DFT results

methylated a-SiO2 (SiOCH model) with 2.8 Si-CH3 and 1.4 OH per nm², reaction O-H* + SiMe2(NMe2)2 → O-SiMe2(NMe2)* + HNMe2 (SiMe2(NMe2)2 = bis(dimethylamino)dimethylsilane), 1.45 nm² surface unit cell by optB88-vdW//r2SCAN+rVV10 (remark: r2SCAN+rVV10 missed its lab check on barriers; one patch of a glass that a learned potential made; the slab may have a lower form) => reaction barrier from the adsorbed state 0.52 eV, apparent barrier (transition state vs. separated reactants) -0.58 eV
Si(111) with every top Si atom bearing a single H, etch step (*Si)SiF3 → *SiF + SiF2(g) (SiF2 leaving), surface unit cell of 1.15 nm² by ωB97M-V//r2SCAN+rVV10 (remark: r2SCAN+rVV10 missed its lab check on barriers) => forward activation energy 2.13 eV, energy barrier of the back reaction from the adsorbed products 0.37 eV, effective barrier including desorption, defined as the largest rise from any state to a later state 2.13 eV